HSE06 + SOC predicts that positive charge carriers (holes) in Ca4Hf4O11 in Pm, no. 6 has a Seebeck coefficient at 300 K and a carrier concentration of 1e+18 cm⁻³ of 446 μV K⁻¹, a Seebeck coefficient at 300 K and a carrier concentration of 1e+19 cm⁻³ of 253 μV K⁻¹, a Seebeck coefficient at 300 K and a carrier concentration of 1e+20 cm⁻³ of 95 μV K⁻¹ and a Seebeck coefficient at 300 K and a carrier concentration of 1e+21 cm⁻³ of 33 μV K⁻¹.

r²SCAN + SOC predicts that electron transport in Y4Al4O11 in P1, no. 1 has a Seebeck coefficient at 300 K and a carrier concentration of 1e+18 cm⁻³ of -610 μV K⁻¹, a Seebeck coefficient at 300 K and a carrier concentration of 1e+19 cm⁻³ of -412 μV K⁻¹, a Seebeck coefficient at 300 K and a carrier concentration of 1e+20 cm⁻³ of -219 μV K⁻¹ and a Seebeck coefficient at 300 K and a carrier concentration of 1e+21 cm⁻³ of -71 μV K⁻¹.

HSE06 + SOC gives electron transport in BiAlO3 in R3m, no. 160 a Seebeck coefficient at 300 K and a carrier concentration of 1e+18 cm⁻³ of -472 μV K⁻¹, a Seebeck coefficient at 300 K and a carrier concentration of 1e+19 cm⁻³ of -275 μV K⁻¹, a Seebeck coefficient at 300 K and a carrier concentration of 1e+20 cm⁻³ of -103 μV K⁻¹ and a Seebeck coefficient at 300 K and a carrier concentration of 1e+21 cm⁻³ of -25 μV K⁻¹.

r²SCAN + SOC predicts that electron transport in ordered CuIn0.5Ga0.5S2 in I-42m, no. 121 (remark: The undoped crystal's own electrons and holes change the coefficient by 10 μV/K or more up to 10¹⁸ per cm³ at 900 K, and the second set's often at heavier doping and lower temperature too. Those values hang on the gap, and on giving electrons and holes the same relaxation time. r2SCAN usually makes a gap too narrow. HSE06 gives these bands a gap of 1.42 eV) has a Seebeck coefficient at 300 K and a carrier concentration of 1e+18 cm⁻³ of -244 μV K⁻¹, a Seebeck coefficient at 300 K and a carrier concentration of 1e+19 cm⁻³ of -91 μV K⁻¹ and a Seebeck coefficient at 300 K and a carrier concentration of 1e+20 cm⁻³ of -29 μV K⁻¹.

HSE06 + SOC gives electron transport in ScRhTe in F-43m, no. 216 a Seebeck coefficient at 300 K and a carrier concentration of 1e+18 cm⁻³ of -552 μV K⁻¹, a Seebeck coefficient at 300 K and a carrier concentration of 1e+19 cm⁻³ of -359 μV K⁻¹, a Seebeck coefficient at 300 K and a carrier concentration of 1e+20 cm⁻³ of -183 μV K⁻¹ and a Seebeck coefficient at 300 K and a carrier concentration of 1e+21 cm⁻³ of -48 μV K⁻¹.

HSE06 + SOC gives positive charge carriers (holes) in Pb2Se5 in P1, no. 1 a Seebeck coefficient at 300 K and a carrier concentration of 1e+18 cm⁻³ of 434 μV K⁻¹, a Seebeck coefficient at 300 K and a carrier concentration of 1e+19 cm⁻³ of 242 μV K⁻¹, a Seebeck coefficient at 300 K and a carrier concentration of 1e+20 cm⁻³ of 101 μV K⁻¹ and a Seebeck coefficient at 300 K and a carrier concentration of 1e+21 cm⁻³ of 58 μV K⁻¹.

HSE06 + SOC predicts that positive charge carriers (holes) in α-Si3N4 has a Seebeck coefficient at 300 K and a carrier concentration of 1e+18 cm⁻³ of 665 μV K⁻¹, a Seebeck coefficient at 300 K and a carrier concentration of 1e+19 cm⁻³ of 467 μV K⁻¹, a Seebeck coefficient at 300 K and a carrier concentration of 1e+20 cm⁻³ of 267 μV K⁻¹ and a Seebeck coefficient at 300 K and a carrier concentration of 1e+21 cm⁻³ of 61 μV K⁻¹.

r²SCAN + SOC predicts that holes in Zn(NO3)2 in R-3 (remark: The holes are so heavy that they may hop rather than move in bands, which the calculation assumes) has a Seebeck coefficient at 300 K and a carrier concentration of 1e+18 cm⁻³ of 762 μV K⁻¹, a Seebeck coefficient at 300 K and a carrier concentration of 1e+19 cm⁻³ of 564 μV K⁻¹, a Seebeck coefficient at 300 K and a carrier concentration of 1e+20 cm⁻³ of 367 μV K⁻¹ and a Seebeck coefficient at 300 K and a carrier concentration of 1e+21 cm⁻³ of 180 μV K⁻¹.

r²SCAN + SOC predicts that electron transport in AgAuCl4 in C2/c, no. 15 (remark: The undoped crystal's own electrons and holes change the coefficient by 10 μV/K or more up to 10¹⁸ per cm³ at 600 K and up to 10¹⁹ at 900 K, and the second set's often at heavier doping and lower temperature too. Those values hang on the gap, and on giving electrons and holes the same relaxation time. r2SCAN usually makes a gap too narrow. HSE06 gives these bands a gap of 1.83 eV) has a Seebeck coefficient at 300 K and a carrier concentration of 1e+18 cm⁻³ of -537 μV K⁻¹, a Seebeck coefficient at 300 K and a carrier concentration of 1e+19 cm⁻³ of -340 μV K⁻¹, a Seebeck coefficient at 300 K and a carrier concentration of 1e+20 cm⁻³ of -158 μV K⁻¹ and a Seebeck coefficient at 300 K and a carrier concentration of 1e+21 cm⁻³ of -32 μV K⁻¹.

r²SCAN + SOC gives electrons in Sr2CaS3 in P-3m1 a Seebeck coefficient at 300 K and a carrier concentration of 1e+18 cm⁻³ of -498 μV K⁻¹, a Seebeck coefficient at 300 K and a carrier concentration of 1e+19 cm⁻³ of -303 μV K⁻¹, a Seebeck coefficient at 300 K and a carrier concentration of 1e+20 cm⁻³ of -127 μV K⁻¹ and a Seebeck coefficient at 300 K and a carrier concentration of 1e+21 cm⁻³ of -33 μV K⁻¹.

r²SCAN + SOC predicts that positive charge carriers (holes) in monoclinic β-MoO3 has a Seebeck coefficient at 300 K and a carrier concentration of 1e+18 cm⁻³ of 759 μV K⁻¹, a Seebeck coefficient at 300 K and a carrier concentration of 1e+19 cm⁻³ of 561 μV K⁻¹, a Seebeck coefficient at 300 K and a carrier concentration of 1e+20 cm⁻³ of 363 μV K⁻¹ and a Seebeck coefficient at 300 K and a carrier concentration of 1e+21 cm⁻³ of 170 μV K⁻¹.

HSE06 + SOC predicts that positive charge carriers (holes) in K2NiF4-type Rb2MgF4 (remark: The holes are so heavy that they may hop rather than move in bands, which the calculation assumes) has a Seebeck coefficient at 300 K and a carrier concentration of 1e+18 cm⁻³ of 844 μV K⁻¹, a Seebeck coefficient at 300 K and a carrier concentration of 1e+19 cm⁻³ of 646 μV K⁻¹, a Seebeck coefficient at 300 K and a carrier concentration of 1e+20 cm⁻³ of 448 μV K⁻¹ and a Seebeck coefficient at 300 K and a carrier concentration of 1e+21 cm⁻³ of 253 μV K⁻¹.

r²SCAN + SOC predicts that electron transport in Cu2CdGeTe2S2 in C2, no. 5 (remark: The undoped crystal's own electrons and holes change the coefficient by 10 μV/K or more up to 10¹⁸ per cm³ at 600 K and up to 10¹⁹ at 900 K, and the second set's often at heavier doping and lower temperature too. Those values hang on the gap, and on giving electrons and holes the same relaxation time. r2SCAN usually makes a gap too narrow. HSE06 gives these bands a gap of 0.97 eV) has a Seebeck coefficient at 300 K and a carrier concentration of 1e+18 cm⁻³ of -202 μV K⁻¹, a Seebeck coefficient at 300 K and a carrier concentration of 1e+19 cm⁻³ of -81 μV K⁻¹ and a Seebeck coefficient at 300 K and a carrier concentration of 1e+20 cm⁻³ of -65 μV K⁻¹.

HSE06 + SOC predicts that positive charge carriers (holes) in AgSeF5 in Cc, no. 9 (remark: The holes are so heavy that they may hop rather than move in bands, which the calculation assumes) has a Seebeck coefficient at 300 K and a carrier concentration of 1e+18 cm⁻³ of 793 μV K⁻¹, a Seebeck coefficient at 300 K and a carrier concentration of 1e+19 cm⁻³ of 595 μV K⁻¹, a Seebeck coefficient at 300 K and a carrier concentration of 1e+20 cm⁻³ of 396 μV K⁻¹ and a Seebeck coefficient at 300 K and a carrier concentration of 1e+21 cm⁻³ of 195 μV K⁻¹.

HSE06 + SOC predicts that electron transport in HP-Bi2O3 has a Seebeck coefficient at 300 K and a carrier concentration of 1e+18 cm⁻³ of -363 μV K⁻¹, a Seebeck coefficient at 300 K and a carrier concentration of 1e+19 cm⁻³ of -176 μV K⁻¹ and a Seebeck coefficient at 300 K and a carrier concentration of 1e+20 cm⁻³ of -50 μV K⁻¹.

HSE06 + SOC gives holes in Ba3Cd2Sb4 in C2/m a Seebeck coefficient at 300 K and a carrier concentration of 1e+18 cm⁻³ of -21 μV K⁻¹, a Seebeck coefficient at 300 K and a carrier concentration of 1e+19 cm⁻³ of -16 μV K⁻¹, a Seebeck coefficient at 300 K and a carrier concentration of 1e+20 cm⁻³ of 38 μV K⁻¹ and a Seebeck coefficient at 300 K and a carrier concentration of 1e+21 cm⁻³ of 14 μV K⁻¹.